Computed values

With DFT-r2SCAN, we obtain for a Zn atom (with a share of the trapped electrons; neighbours O at 1.98, 1.99 and 2.17 Å; nearest metal In at 2.57 Å; 1.68 Å from the defect) at an O vacancy (charge 0; the missing O was bonded to 3 In and 1 Zn; nearest metals In at 1.7 Å, Zn at 1.7 Å, In at 2.3 Å, In at 2.6 Å and Ga at 3.6 Å) in amorphous InGaZnO$_4$ (remark: a learned potential made the glass) a gain of s electrons in the atom's sphere (relative to the same atom without the defect) of 0.08.